Simulation summary

We ran RPBE on rescaled rev-vdW-DF2 geometries on Mo/Si-terminated tetragonal MoSi$_2$(110) with one Si atom 2.3 Å below the surface replaced by Hf (remark: the same calculation in rev-vdW-DF2 missed its lab check on pure metals) and found that its substitution energy (Hf taken from solid Hf, Si returned to solid Si) is 1.44 eV and its segregation energy (from the like site 4.5 Å deep, negative if this site is favored) is -0.18 eV.